crystal, space group, system, theory, remark, result
TaNi4Bi, P4/nmm, (001) surface, DFT (r2SCAN), "on (001), O nearest to Bi, H to Bi and Ni", "r2SCAN H₂O(g) dissociative chemisorption barrier 2.12 eV; E_a(H₂O* dissociation, r2SCAN) 2.26 eV; r²SCAN transition state energy for dissociative chemisorption of H₂O 2.12 eV"
PbSm₂ZrO₇ (lead samarium zirconium oxide), Imma, (101) surface, DFT (r2SCAN), may be polar, surface energy γ 1.08 J/m²
LaZnPO, P4/nmm, -, DFT (r2SCAN), -, density 5.75 g/cm3; E_hull (compound itself excluded from the hull) -111 meV atom⁻¹; E_coh 5.00 eV atom⁻¹
Na₂AlF₅ (sodium aluminum fluoride), Cmcm, -, hybrid DFT (HSE06), -, calculated band-gap energy 8.75 eV